DFT results

Ga3NAs2 (P3m1) / PET-OMat-S (machine-learned potential) (remark: without LO-TO splitting) / top optical phonon 573 cm⁻¹
trigonal CaBa<sub>2</sub>Te<sub>3</sub> (P-3m1, trigonal) / r2SCAN / energy of formation -2.03 eV per atom